Calculations on Ba<sub>2</sub>LiMg<sub>4</sub>O<sub>24</sub>P<sub>4</sub>TlW<sub>2</sub> (R3, #146) with r2SCAN+rVV10 yield a formation energy per atom of -2.67 eV per atom.

Calculations on F<sub>6</sub>TaTl (Pa-3, #205) with r2SCAN yield a cell volume per atom of 17.6 Å³/atom.